Simulation summary

compound  case  method  remark  isotropic hyperfine parameter a for zirconium-91 [MHz]
monoclinic zirconia  Sc on the Zr site paired with Y on the Zr site, charge -1, spin 1/2, about C1 symmetry, nucleus: Zr with 7 O at 2.06 to 2.19 Å, 2.18 Å from the atom with the most spin  DD-PBE0 on HSE06 geometries  this charge is never the stable one; the isotropic part is numerically unsure by about 3 MHz; the isotropic part lacks core polarization  10.0